{"formula": "cyclo[C(CHC)CH(O)CHCHCH]_ad + O_ad → cyclo[C(CHC)CH(O)CHCCH]_ad + OH_ad on the (100) surface of Rh", "xc": "rev-vdW-DF2", "stretched C-H bond length in the TS geometry (bond breaking) [Å]": 1.42, "TS H···O distance (bond formation) [Å]": 1.26, "magnitude of the imaginary vibrational wavenumber at the saddle point, slab kept rigid [cm^-1]": 1592, "total net Bader charge of the adsorbed species in the TS geometry [e]": -1.60, "ΔE_ZPE‡ for the forward reaction [eV]": -0.14}
{"formula": "reaction Ru(CH2CHCHCH2)(PhEt)* → Ru(CH2CHCCH2)(PhEt)* + H* on Ru(10-15) precovered with 5.9 O per nm²", "case": "1.69 nm² cell, PhEt: ethylbenzene", "xc": "rev-vdW-DF2", "remark": "the layer rearranges into a higher form than its reference, and a lower one may exist; the search may have missed a lower arrangement of the layer", "stretched C-H bond length in the TS geometry (bond breaking) [Å]": 1.63, "magnitude of the imaginary vibrational wavenumber at the saddle point, slab kept rigid [cm^-1]": 795, "total net Bader charge of the adsorbed species in the TS geometry [e]": -0.39, "ΔE_ZPE‡ for the forward reaction [eV]": -0.17}